DFT results

AlZnMgSc [F4̄3m]
functional: r2SCAN meta-GGA
partial DOS of Sc 3d states at EF per eV and Sc atom: 0.53
partial DOS of Zn 3d states at EF per eV and Zn atom: 0.006
partial DOS of Al 3p states at EF per eV and Al atom: 0.16

Zn₆Rh₅Mg [Immm]
functional: r2SCAN meta-GGA
partial DOS of Rh 4d states at EF per eV and Rh atom: 0.44
partial DOS of Zn 3d states at EF per eV and Zn atom: 0.012

PdNi₅ [Cmmm]
functional: r2SCAN meta-GGA
partial DOS of Ni 3d states at EF per eV and Ni atom: 1.28
partial DOS of Pd 4d states at EF per eV and Pd atom: 0.48

PdRhSr₆ [Amm2]
functional: r²SCAN+rVV10
partial DOS of Sr 4d states at EF per eV and Sr atom: 0.52
partial DOS of Rh 4d states at EF per eV and Rh atom: 0.29
partial DOS of Pd 4d states at EF per eV and Pd atom: 0.073

Pd₂IrNb₂ [Immm]
functional: r2SCAN meta-GGA
partial DOS of Nb 4d states at EF per eV and Nb atom: 1.16
partial DOS of Ir 5d states at EF per eV and Ir atom: 0.53
partial DOS of Pd 4d states at EF per eV and Pd atom: 0.32

Sc₃Y₄ [C2/m]
functional: r2SCAN meta-GGA
partial DOS of Y 4d states at EF per eV and Y atom: 0.91
partial DOS of Sc 3d states at EF per eV and Sc atom: 1.10

Sn₃Eu₅H [I4/mcm]
functional: r2SCAN meta-GGA
partial DOS of Eu 5d states at EF per eV and Eu atom: 0.33
partial DOS of Eu 4f states at EF per eV and Eu atom: 1.32
partial DOS of Sn 5s states at EF per eV and Sn atom: 0.005
partial DOS of Sn 5p states at EF per eV and Sn atom: 0.61
partial DOS of H 1s states at EF per eV and H atom: 0.010

AuTeO₄ [P2₁/c]
functional: r2SCAN meta-GGA
partial DOS of Au 5d states at EF per eV and Au atom: 0.14
partial DOS of Te 5s states at EF per eV and Te atom: 0.017
partial DOS of Te 5p states at EF per eV and Te atom: 0.004
partial DOS of O 2p states at EF per eV and O atom: 0.040

Ga5Sn [Immm]
functional: r2SCAN meta-GGA
partial DOS of Ga 4s states at EF per eV and Ga atom: 0.079
partial DOS of Ga 4p states at EF per eV and Ga atom: 0.35
partial DOS of Sn 5s states at EF per eV and Sn atom: 0.061
partial DOS of Sn 5p states at EF per eV and Sn atom: 0.50

ScCaSb [I4/mmm]
functional: r²SCAN+rVV10
partial DOS of Ca 3d states at EF per eV and Ca atom: 0.31
partial DOS of Sc 3d states at EF per eV and Sc atom: 0.92
partial DOS of Sb 5s states at EF per eV and Sb atom: 0.004
partial DOS of Sb 5p states at EF per eV and Sb atom: 0.059

Pd2PtGa2 [Cmc21]
functional: r2SCAN meta-GGA
partial DOS of Pd 4d states at EF per eV and Pd atom: 0.23
partial DOS of Pt 5d states at EF per eV and Pt atom: 0.24
partial DOS of Ga 4s states at EF per eV and Ga atom: 0.073
partial DOS of Ga 4p states at EF per eV and Ga atom: 0.29

Au₄MgSc [C2/m]
functional: r2SCAN meta-GGA
partial DOS of Sc 3d states at EF per eV and Sc atom: 0.83
partial DOS of Au 5d states at EF per eV and Au atom: 0.047